According to GGA-PBEsol, AgHg$_2$GaSe$_2$S$_2$ in P1, no. 1 has a formation energy per atom of -0.3 eV atom⁻¹.
At the GGA-PBEsol level, intermetallic Mg$_2$Cu$_2$Ga$_3$ in C2/m, no. 12 shows a formation energy per atom of -0.2 eV atom⁻¹.
At the OFR2 level, intermetallic Fe$_5$Pt$_4$Ni in P4/mmm, no. 123 (remark: doubtful: it includes the strain energy of another functional's geometry) shows a formation energy per atom of -0.2 eV atom⁻¹.
At the SCAN level, La3Au3AsP2H3 in R3 shows a formation energy per atom of -1.0 eV atom⁻¹.
At the PET-OMAD-S (machine-learned potential) level, Zn$_2$Sn$_2$Se$_3$Te in P4mm, no. 99 shows a formation energy per atom of -0.3 eV atom⁻¹.
According to GGA-PBEsol, MgAu2SiTe4 in I-42m has a formation energy per atom of -0.1 eV atom⁻¹.
According to DFT-LDA, intermetallic Sc$_3$IrZn$_2$ in I4/mmm, no. 139 (I4/mmm chemical order, 56% hetero-pairs) (remark: doubtful: it includes the strain energy of another functional's geometry) has a formation energy per atom of -0.6 eV atom⁻¹.
According to optPBE-vdW, BeCdGe$_2$As$_4$ in I$\bar{4}$2m, no. 121 has a formation energy per atom of -0.1 eV atom⁻¹.
According to MS0, the sodium aluminum sulfide NaAlS$_2$ in I$\bar{4}$2d, no. 122 has a formation energy per atom of -1.4 eV atom⁻¹.
According to DFT-LDA, K2CdGeSe4 in I-4 has a formation energy per atom of -0.8 eV atom⁻¹.
According to HSE06 hybrid DFT, BaAg$_2$SiSe$_4$ in I$\bar{4}$2m, no. 121 has a formation energy per atom of -0.9 eV atom⁻¹.
At the GGA-PBEsol level, intermetallic Ti$_3$Fe$_2$Pt in P4/mmm, no. 123 shows a formation energy per atom of -0.6 eV atom⁻¹.
At the rev-vdW-DF2 level, intermetallic MoNiCuAl in P4mm, no. 99 (remark: doubtful: it includes the strain energy of another functional's geometry) shows a formation energy per atom of -0.2 eV atom⁻¹.
According to rSCAN, CaLa$_2$SiO$_6$ in R$\bar{3}$, no. 148 (remark: doubtful: it includes the strain energy of another functional's geometry) has a formation energy per atom of -3.5 eV atom⁻¹.
At the r2SCAN+rVV10 level, BaSr2Mg3O6 in C2 shows a formation energy per atom of -2.9 eV atom⁻¹.
At the r2SCAN meta-GGA level, SnCu$_2$SeS$_2$ in C2/m, no. 12 (remark: doubtful: it relaxed to a cell whose proportions differ from the given one's by over 8%) shows a formation energy per atom of -0.2 eV atom⁻¹.